{"formula": "dehydrated amorphous SiO2 with strained, exposed Si sites and 1.4 free OH/nm²", "case": "F atom (in C4F6; bonded to C; F-C 1.31 Å; one of 2 alike) of reacted hexafluorobutadiene (inserted into a surface Si-O bond), coverage 0.69 per nm²", "xc": "r²SCAN+rVV10", "remark": "one small patch, and a learned potential made the glass; the surface is metastable, as it has a lower form; other products may be lower", "height above the adsorbate-free surface's top heavy atom [Å]": 2.4}